Simulation summary

With PBEsol ΔSCF on r2SCAN+rVV10 geometries, we obtain for a surface Rh atom (bonded to 9 Rh, and to Cl and Ga of the adsorbate; 0.1 Å above the adsorbate-free surface's top heavy atom) beside reacted GaCl3 (split into ClGa (on Rh) and 2 × Cl (on Rh)) on bare Rh(111) (coverage 1.01 per nm²) (remark: its lab check passed, but had no case like this; other products may be lower) a Rh 3d5/2 core-level binding energy (CLBE, Fermi-level reference, aligned to one measured peak) of 306.87 eV and a Rh 3d5/2 chemical shift referenced to the substrate's own Rh 3d5/2 line of -0.35 eV.